rhombohedral VHfCN [R3m, No. 160], -1.5% biaxial strain in the (0001) plane by revPBE => density of states within about 0.2 eV of the Fermi level 0.411 states/eV per atom, mean Fermi velocity 4.223 10⁵ m/s
Ac2ZnSn [Fm-3m] by r2SCAN meta-GGA => density of states within about 0.2 eV of the Fermi level 0.777 states/eV per atom, mean Fermi velocity 4.053 10⁵ m/s, shear modulus (Hill average) 18.18 GPa, Young's modulus (Hill average) 48.30 GPa, elastic constant C11 61.38 GPa, elastic constant C12 39.57 GPa
D023 ZrAl3 [I4/mmm, No. 139], +1.5% biaxial strain in the (001) plane by r2SCAN meta-GGA => density of states within about 0.2 eV of the Fermi level 0.264 states/eV per atom, energy relative to the unstrained cell 6.416 meV/atom, mean in-plane stress, positive in tension 3.787 GPa
cubic perovskite NiAgF3 [Pm-3m] by r2SCAN meta-GGA (remark: doubtful) => density of states within about 0.2 eV of the Fermi level 0.365 states/eV per atom, shear modulus (Hill average) 29.38 GPa, Young's modulus (Hill average) 81.02 GPa, elastic constant C11 170.2 GPa, elastic constant C12 81.75 GPa, elastic constant C44 22.22 GPa
Pt2IrAg [C2/m], on the lattice of Ru2IrAg by PW91 => density of states within about 0.2 eV of the Fermi level 1.333 states/eV per atom, mean Fermi velocity 2.753 10⁵ m/s
rhombohedral Hf2CP [R-3m, No. 166] by DFT-LDA => density of states within about 0.2 eV of the Fermi level 0.300 states/eV per atom, mean Fermi velocity 6.940 10⁵ m/s
TaMoS2Se2 [P-6m2], -3% biaxial strain in the (0001) plane by RPBE => density of states within about 0.2 eV of the Fermi level 0.581 states/eV per atom
ZrTiNi2Si4 [Pm], +4.5% biaxial strain in the (010) plane, other dimensions held by DFT (PBEsol) => density of states within about 0.2 eV of the Fermi level 0.357 states/eV per atom
C40 TaSi2 by WC => density of states within about 0.2 eV of the Fermi level 0.354 states/eV per atom
TiAs [P63/mmc], started as P63/mmc by DFT-LDA => density of states within about 0.2 eV of the Fermi level 0.472 states/eV per atom, shear modulus (Hill average) 83.20 GPa, Young's modulus (Hill average) 208.2 GPa, elastic constant C11 211.4 GPa, elastic constant C12 89.86 GPa, elastic constant C13 106.6 GPa
tetragonal Ca2RuNbO6 [I4/m, No. 87], on the lattice of Sr2RuNbO6 by DFT (PBE) => density of states within about 0.2 eV of the Fermi level 0.393 states/eV per atom, spin polarisation near the Fermi level -94.89 %, largest spin moment on one atom 0.605 μB
rhombohedral Hf2VWMn4 [R-3m, No. 166] by DFT-LDA => density of states within about 0.2 eV of the Fermi level 0.652 states/eV per atom, largest spin moment on one atom 0.000 μB